Calculations on an AbA/BcB/CaC/AbA/CaC/BcB-stacked 6-layer MoS₂ (stacking listed bottom to top, anions in uppercase) with rev-vdW-DF2 (remark: not checked against measurements) yield a spacing between the facing atomic planes of layers 1 and 2 (from the bottom) of 3.016 Å, a spacing between the facing atomic planes of layers 2 and 3 (from the bottom) of 3.015 Å, a spacing between the facing atomic planes of layers 3 and 4 (from the bottom) of 3.015 Å, a spacing between the facing atomic planes of layers 4 and 5 (from the bottom) of 3.015 Å and a spacing between the facing atomic planes of layers 5 and 6 (from the bottom) of 3.016 Å.